Simulation summary

Hg2NbSbO6 [C2, monoclinic] by r2SCAN with independent particles and HSE06's gap -> constringence 15.5, spread in the absorption edge across light polarizations 0.84 eV, independent-particle electronic dielectric constant 4.25, theoretical maximum solar cell efficiency for a film 500 nm thick 2.1 %, abs. coeff. (589 nm) 0.00 per μm
Mg2AsI3Br4 [P-3, trigonal] by r2SCAN with independent particles and HSE06's gap -> constringence 11.0, spread in the absorption edge across light polarizations 0.04 eV, independent-particle electronic dielectric constant 3.76, theoretical maximum solar cell efficiency for a film 500 nm thick 1.9 %, abs. coeff. (589 nm) 0.00 per μm
Ge2O3Se [C2, monoclinic] by r2SCAN with independent particles and HSE06's gap -> constringence 25.0, spread in the absorption edge across light polarizations 0.94 eV, independent-particle electronic dielectric constant 3.66, theoretical maximum solar cell efficiency for a film 500 nm thick 0.3 %, abs. coeff. (589 nm) 0.00 per μm
Hg2MoO4 [P21/c] by r2SCAN with independent particles and HSE06's gap -> constringence 15.5, spread in the absorption edge across light polarizations 0.33 eV, independent-particle electronic dielectric constant 4.50, theoretical maximum solar cell efficiency for a film 500 nm thick 1.1 %, abs. coeff. (589 nm) 0.00 per μm
Be4Si11H21 [P-1] by r2SCAN with independent particles and HSE06's gap -> constringence 10.8, spread in the absorption edge across light polarizations 1.50 eV, independent-particle electronic dielectric constant 3.88, theoretical maximum solar cell efficiency for a film 500 nm thick 1.3 %, abs. coeff. (589 nm) 0.00 per μm
Ba6PtTi2O11 [Immm, orthorhombic] by r2SCAN+rVV10 with independent particles and HSE06's gap -> constringence 19.7, spread in the absorption edge across light polarizations 0.21 eV, independent-particle electronic dielectric constant 4.67, theoretical maximum solar cell efficiency for a film 500 nm thick 0.8 %, abs. coeff. (589 nm) 0.00 per μm
Ga5As5H5IBr4 [Pmn2_1, orthorhombic] by r2SCAN+rVV10 with independent particles and HSE06's gap -> constringence 9.8, spread in the absorption edge across light polarizations 0.83 eV, independent-particle electronic dielectric constant 5.28, theoretical maximum solar cell efficiency for a film 500 nm thick 6.3 %, abs. coeff. (589 nm) 0.00 per μm
Pb2Lu2O5 [P-4m2, tetragonal] by r2SCAN with independent particles and HSE06's gap -> constringence 15.5, spread in the absorption edge across light polarizations 0.65 eV, independent-particle electronic dielectric constant 4.75, theoretical maximum solar cell efficiency for a film 500 nm thick 2.9 %, abs. coeff. (589 nm) 0.00 per μm
ZnSnO2 [Pca2_1, orthorhombic] by r2SCAN with independent particles and HSE06's gap -> constringence 11.6, spread in the absorption edge across light polarizations 0.59 eV, independent-particle electronic dielectric constant 4.55, theoretical maximum solar cell efficiency for a film 500 nm thick 2.3 %, abs. coeff. (589 nm) 0.00 per μm
BaLu2O4 [Pnma, orthorhombic] by r2SCAN with independent particles and HSE06's gap -> constringence 45.3
HgSO4 [Cmcm] by r2SCAN with independent particles and G0W0's gap -> constringence 47.4, spread in the absorption edge across light polarizations 0.33 eV, independent-particle electronic dielectric constant 2.93, theoretical maximum solar cell efficiency for a film 500 nm thick 0.0 %, abs. coeff. (589 nm) 0.00 per μm
LaBiTc2O10 [P1, triclinic] by r2SCAN with independent particles and HSE06's gap -> constringence 14.2, spread in the absorption edge across light polarizations 0.10 eV, independent-particle electronic dielectric constant 4.85, theoretical maximum solar cell efficiency for a film 500 nm thick 2.6 %, abs. coeff. (589 nm) 0.00 per μm
LaTcO5 [P4/nmm, tetragonal] by r2SCAN with independent particles and HSE06's gap -> constringence 9.9, spread in the absorption edge across light polarizations 0.05 eV, independent-particle electronic dielectric constant 4.33, theoretical maximum solar cell efficiency for a film 500 nm thick 2.7 %, abs. coeff. (589 nm) 0.00 per μm
Ga2Ti6O13 [C2/m, monoclinic] by r2SCAN with independent particles and HSE06's gap -> constringence 13.6, spread in the absorption edge across light polarizations 0.51 eV, independent-particle electronic dielectric constant 5.40, theoretical maximum solar cell efficiency for a film 500 nm thick 5.3 %, abs. coeff. (589 nm) 0.00 per μm
HfTiSn2O6 [R3] by r2SCAN with independent particles and HSE06's gap -> constringence 15.0, spread in the absorption edge across light polarizations 0.25 eV, independent-particle electronic dielectric constant 4.14, theoretical maximum solar cell efficiency for a film 500 nm thick 1.8 %, abs. coeff. (589 nm) 0.00 per μm